r2SCAN, on the structure from r2SCAN, of the electrons alone, at long wavelengths predicts that matsubaraite (Sr4Ti5Si4O22) (C2/m) has a r2SCAN refractive index of 1.998 and a r²SCAN-calculated refractive index anisotropy Δn of 0.192.
r2SCAN, on the structure from r2SCAN+rVV10, of the electrons alone, at long wavelengths gives BaB2Se6 (Cmce) a r2SCAN refractive index of 2.433 and a r²SCAN-calculated refractive index anisotropy Δn of 0.168.
r2SCAN, on the structure from HSE06, of the electrons alone, at long wavelengths predicts that Y2Te3 (Fddd) has a r2SCAN refractive index of 2.829 and a r²SCAN-calculated refractive index anisotropy Δn of 0.039.
r2SCAN, on the structure from r2SCAN, of the electrons alone, at long wavelengths predicts that KSmGeSe4 (P21) has a r2SCAN refractive index of 2.291 and a r²SCAN-calculated refractive index anisotropy Δn of 0.374.
r2SCAN, on the structure from HSEsol, of the electrons alone, at long wavelengths predicts that Sr3Al2As4 (Pnma) has a r2SCAN refractive index of 2.859 and a r²SCAN-calculated refractive index anisotropy Δn of 0.129.
r2SCAN, on the structure from r2SCAN0, of the electrons alone, at long wavelengths predicts that MgTi2O2(PO4)2 (P21/c) has a r2SCAN refractive index of 1.886 and a r²SCAN-calculated refractive index anisotropy Δn of 0.149.
r2SCAN, on the structure from r2SCAN, of the electrons alone, at long wavelengths predicts that KZn2(BO3)Cl2 (R32) has a r2SCAN refractive index of 1.548 and a r²SCAN-calculated refractive index anisotropy Δn of 0.003.
r2SCAN, on the structure from r2SCANh, of the electrons alone, at long wavelengths gives Ag2CdSiTe4 (I-42m) a r2SCAN refractive index of 3.039 and a r²SCAN-calculated refractive index anisotropy Δn of 0.042.